{"compound": "CoNi2", "system": "(0001) film, about 12 Å thick ({111} on the underlying cubic axes)", "method": "LDA", "DOS within ~0.2 eV of EF [states/eV per atom]": 1.308, "DOS spin polarization near EF [%]": -75.20, "maximum local spin moment [μB]": 1.750}
{"compound": "MgSc3Ni2", "space_group": "P4/mmm", "method": "PBEsol+DMFT", "largest long-lived d-shell local moment in the paramagnetic state [μB]": 0.068, "max. instantaneous d moment [μB]": 1.012, "mass enhancement m*/m": 1.107}
{"compound": "W8Ge2GaSi13", "space_group": "Cm", "system": "middle pair", "method": "mBEEF", "DOS within ~0.4 eV of EF [states/eV per atom]": 0.195}
{"compound": "OsRu2Pd4", "space_group": "C2/m", "method": "PBEsol", "bulk elastic modulus [GPa]": 266}